{"compound": "alpha-LiNH2", "space_group": "I-4", "method": "DFT (PBE)", "G [GPa]": 14.9, "Young's modulus E [GPa]": 37}
{"compound": "CrVB₄", "space_group": "R3̄m, rhombohedral", "method": "DFT (r2SCAN)", "G [GPa]": 256, "Young's modulus E [GPa]": 596}
{"compound": "ScNiCuGa", "space_group": "F-43m", "method": "DFT (PBE)", "G [GPa]": 33, "Young's modulus E [GPa]": 92}
{"compound": "CrVO4-type titanium(III) phosphate", "method": "r²SCAN+rVV10", "G [GPa]": 65, "Young's modulus E [GPa]": 162}
{"compound": "hexagonal titanium diboride", "observed": "shear modulus 263 GPa (isotropic average), Young's modulus 530 GPa (ceramic, 298 K, approximate, sonic velocity)", "method": "DFT (r2SCAN)", "G [GPa]": 266.5, "Young's modulus E [GPa]": 596}
{"compound": "NpAcO₄", "space_group": "C2/c, monoclinic", "method": "DFT (r2SCAN)", "G [GPa]": 49, "Young's modulus E [GPa]": 125}
{"compound": "Hf3Co2RuSn3", "space_group": "P-62m", "method": "DFT (r2SCAN)", "G [GPa]": 76, "Young's modulus E [GPa]": 196}
{"compound": "SnPtEu", "space_group": "Pnma, orthorhombic", "method": "DFT (r2SCAN)", "G [GPa]": 31, "Young's modulus E [GPa]": 83}